## SrFeGe2 (P21/m, No. 11)
r²SCAN results
formation energy: -0.32 eV/atom